With LDA, we obtain for a sheet of GaS (#166) (3 layers) a CBM depth below vacuum of 4.32 eV.

Calculations on a (0 1 0)-oriented double perovskite La2MgO6Ti surface (5.6 Å film) with LDA yield a CBM depth below vacuum of 2.29 eV.